According to SevenNet-0 (machine-learned potential), NbCo₂Cu₃Al₂ in P3m1 has an elastic stiffness constant C44 of 37.58 GPa, a Poisson's ratio (Voigt–Reuss–Hill average) of 0.403, a longitudinal acoustic velocity (polycrystalline average) of 5.378 km/s, a transverse sound velocity v_t of the polycrystalline aggregate of 2.171 km/s and a θ_D^el of 308.5 K.
According to Stillinger-Weber (force field), Hg₂Zn₃Te₅ in R3m has an elastic stiffness constant C44 of 14.47 GPa, a Poisson's ratio (Voigt–Reuss–Hill average) of 0.338, a longitudinal acoustic velocity (polycrystalline average) of 3.275 km/s, a transverse sound velocity v_t of the polycrystalline aggregate of 1.621 km/s and a θ_D^el of 173.6 K.